CuMg2GaW4O16 [P2/c] / HSE06 hybrid DFT / calculated band gap including spin-orbit coupling 2.15 eV / D_calc 7.45 g/cm3 / decomposition energy ΔE_d (compound minus competing phases) 29 meV atom⁻¹
AgMg₂₃W₇TcO₄₈ [P1] / r2SCANh / calculated band gap including spin-orbit coupling 1.47 eV / decomposition energy ΔE_d (compound minus competing phases) 84 meV atom⁻¹
Mg₂₇Cd₈SiTe₃₆ [P4̄m2] / HSEsol / calculated band gap including spin-orbit coupling 1.38 eV / D_calc 4.28 g/cm3 / decomposition energy ΔE_d (compound minus competing phases) 28 meV atom⁻¹
PbGa8Ti7O28 [P1] / HSE06 hybrid DFT / calculated band gap including spin-orbit coupling 3.38 eV / D_calc 4.63 g/cm3 / decomposition energy ΔE_d (compound minus competing phases) 88 meV atom⁻¹
Cu₁₆Zn₇SnSi₈Te₁₆S₁₆ [P2] / r2SCANh / calculated band gap including spin-orbit coupling 1.55 eV / D_calc 5.11 g/cm3 / decomposition energy ΔE_d (compound minus competing phases) 64 meV atom⁻¹
Y₂Al₂₅N₂₇ [Imm2] / HSE06 hybrid DFT / calculated band gap including spin-orbit coupling 3.86 eV
FeTh₈Ru₇Te₈ [F4̄3m] / HSE06 hybrid DFT / calculated band gap including spin-orbit coupling 0.42 eV
PbCu₁₆Zn₈Si₇Te₁₆S₁₆ [P2] / r2SCANh / calculated band gap including spin-orbit coupling 0.83 eV / D_calc 5.25 g/cm3 / decomposition energy ΔE_d (compound minus competing phases) 69 meV atom⁻¹
Ag8PbMg16HgGa6S32 [P-42m] / r2SCANh / calculated band gap including spin-orbit coupling 1.52 eV / D_calc 3.57 g/cm3 / decomposition energy ΔE_d (compound minus competing phases) 37 meV atom⁻¹
Li₂₃Zr₁₂N₂₃ [P1] / HSE06 hybrid DFT / calculated band gap including spin-orbit coupling 1.44 eV
Mg₇Ga₈SnSe₁₂S₈ [P1̄] / HSE06+D3 / calculated band gap including spin-orbit coupling 0.75 eV / D_calc 4.38 g/cm3 / decomposition energy ΔE_d (compound minus competing phases) 34 meV atom⁻¹
Mg₃AsN [Imma] / HSE06 hybrid DFT / calculated band gap including spin-orbit coupling 2.21 eV
Cs8USn7I8O48 [C2] / r2SCAN meta-GGA / calculated band gap including spin-orbit coupling 1.88 eV
Zn₁₅Hf₁₆RuO₄₈ [P1] / HSE06 hybrid DFT / calculated band gap including spin-orbit coupling 3.27 eV / D_calc 8.43 g/cm3 / decomposition energy ΔE_d (compound minus competing phases) 80 meV atom⁻¹
Ca₃₉RuO₄₀ [P4/m] / HSE06 hybrid DFT / calculated band gap including spin-orbit coupling 3.57 eV
Lu₁₂AuTa₃O₂₈ [P1̄] / r2SCANh / calculated band gap including spin-orbit coupling 2.43 eV / D_calc 9.90 g/cm3 / decomposition energy ΔE_d (compound minus competing phases) 32 meV atom⁻¹
GeSi₁₁C₁₂ [P31m] / HSE06 hybrid DFT / calculated band gap including spin-orbit coupling 3.06 eV
KMg₂BiTe [Pnma] / HSE06+D3 / calculated band gap including spin-orbit coupling 1.21 eV / decomposition energy ΔE_d (compound minus competing phases) 23 meV atom⁻¹
PdGe₁₁O₂₄ [P1̄] / r2SCANh / calculated band gap including spin-orbit coupling 3.02 eV / D_calc 6.51 g/cm3 / decomposition energy ΔE_d (compound minus competing phases) 43 meV atom⁻¹
Y17Fe6SbO36 [P1] / r2SCANh / calculated band gap including spin-orbit coupling 2.44 eV / D_calc 5.28 g/cm3 / decomposition energy ΔE_d (compound minus competing phases) 39 meV atom⁻¹
RuB₁₄₄O₂₃ [P3m1] / HSE06 hybrid DFT / calculated band gap including spin-orbit coupling 1.61 eV
PbZn₃₁Te₃₂ [Pm] / HSE06 hybrid DFT / calculated band gap including spin-orbit coupling 1.43 eV
MgCd2ZnGe4N8 [P-4] / HSE06+D3 / calculated band gap including spin-orbit coupling 2.91 eV / D_calc 6.22 g/cm3 / decomposition energy ΔE_d (compound minus competing phases) 46 meV atom⁻¹
Ag₁₆Al₈ReB₇Se₃₂ [P4̄] / HSEsol / calculated band gap including spin-orbit coupling 1.47 eV / D_calc 5.70 g/cm3 / decomposition energy ΔE_d (compound minus competing phases) 74 meV atom⁻¹
Sr4PtTi3O12 [P4/mnc] / HSE06 hybrid DFT / calculated band gap including spin-orbit coupling 3.17 eV
PaNb₇B₈O₃₂ [I4̄2m] / r2SCANh / calculated band gap including spin-orbit coupling 3.98 eV / D_calc 5.65 g/cm3 / decomposition energy ΔE_d (compound minus competing phases) 26 meV atom⁻¹
ordered SrZr₀.₂₅Ti₀.₇₅O₃ [Pmmm] / r2SCANh / calculated band gap including spin-orbit coupling 3.32 eV / D_calc 5.20 g/cm3 / decomposition energy ΔE_d (compound minus competing phases) 26 meV atom⁻¹
Cu₄Mg₃TeO₈ [R3̄m] / HSE06 hybrid DFT / calculated band gap including spin-orbit coupling 1.55 eV / D_calc 5.10 g/cm3 / decomposition energy ΔE_d (compound minus competing phases) 56 meV atom⁻¹
Mg₂₆SiSe₂₇ [F4̄3m] / HSEsol / calculated band gap including spin-orbit coupling 1.51 eV / D_calc 3.30 g/cm3 / decomposition energy ΔE_d (compound minus competing phases) 71 meV atom⁻¹
In7Ga8SbP16 [I-42m] / r2SCANh / calculated band gap including spin-orbit coupling 0.57 eV / D_calc 4.45 g/cm3 / decomposition energy ΔE_d (compound minus competing phases) 94 meV atom⁻¹
TlCu₄Mg₇Al₄Se₁₆ [P2] / r2SCAN meta-GGA / calculated band gap including spin-orbit coupling 0.12 eV
Sr₇Ag₇CuCd(AsO₄)₈ [Cm] / HSE06 hybrid DFT / calculated band gap including spin-orbit coupling 2.22 eV / D_calc 5.23 g/cm3 / decomposition energy ΔE_d (compound minus competing phases) 30 meV atom⁻¹